Computed values

We ran r2SCAN+rVV10 on monoclinic C₈H₇BrO₂ (P2₁) and found that its n-type DOS effective mass is 5.5 m₀, its conduction band effective density of states Nc at 300 K is 3.2e+20 cm^-3, its E_CB2 − E_CB1 is 0.00 eV, its mh is 3.4 m₀, its valence-band density-of-states effective mass is 5.5 m₀ and its effective density of states at the valence band edge at 300 K is 3.2e+20 cm^-3.

We ran DFT-r2SCAN on rhombohedral PbY₂CdO₆ (R3) and found that its n-type DOS effective mass is 0.47 m₀, its conduction band effective density of states Nc at 300 K is 8.2e+18 cm^-3, its E_CB2 − E_CB1 is 3.42 eV, its mh is 4.4 m₀, its valence-band density-of-states effective mass is 8.6 m₀ and its effective density of states at the valence band edge at 300 K is 6.4e+20 cm^-3.